Computed values

Formula & System & Method & Si-C Wiberg bond order (bond to the leaving group) & Intrinsic atomic orbital charge on the central Si [e] & Intrinsic atomic orbital charge on the leaving C [e] & Si-F Wiberg bond order (forming bond) \\
\hline
the first transition state in the aqueous cleavage of the Si-C bond of Si(OH)3-CH3 (a cluster model of a low-k organosilicate) by F⁻ & 6 further explicit waters, etchant at 1 mol/L, associative path; at this point: Si-F forms & ωB97M-V/SMD//B3LYP-D4 & 0.79 & 1.80 & -0.92 & 0.21 \\